DFT results

According to SCAN, the (010) surface of Cs2TlAs [P21/m] (9.9 Å film) has an E_vac − E_CBM of 1.69 eV.
According to DFT (r2SCAN), the Cd2HgSe2Te(010) surface [#8] (11.0-Å-thick slab) has an E_vac − E_CBM of 4.38 eV.
According to r2SCAN+rVV10, the (11-20) surface of GaB3N3P [P3m1] (4.3 Å film) has an E_vac − E_CBM of 4.46 eV.
According to SG4, the (100) surface of InAlAsSb [Pmn21] (6.5 Å film) has an E_vac − E_CBM of 4.22 eV.
At the WC level, the SnHg3Se4(100) surface [#121] (6.3-Å-thick slab) shows an E_vac − E_CBM of 4.05 eV.
At the hybrid DFT (HSE06) level, the RbKSb2S4(100) surface [#5] (15.2-Å-thick slab) shows an E_vac − E_CBM of 2.53 eV.
At the hybrid DFT (HSE06) level, the Pb5STe4(11-20) surface [#166] (4.5-Å-thick slab) shows an E_vac − E_CBM of 3.28 eV.
According to EV93, the (110) surface of Cs3BAs2 [C2/c] (6.7 Å film) has an E_vac − E_CBM of 1.56 eV.
At the hybrid DFT (HSE06) level, the (010) surface of BaScAuSe3 [P21/m] (8.1 Å film) shows an E_vac − E_CBM of 2.82 eV.
At the WC level, a sheet of InGeS3 shows an E_vac − E_CBM of 4.56 eV.
According to DFT (LDA), the Cs2SnCl4Br2(100) surface [#139] (7.5-Å-thick slab) has an E_vac − E_CBM of 4.58 eV.
At the hybrid DFT (HSE06) level, the CaAg2SnS4(100) surface [#121] (12.2-Å-thick slab) shows an E_vac − E_CBM of 3.96 eV.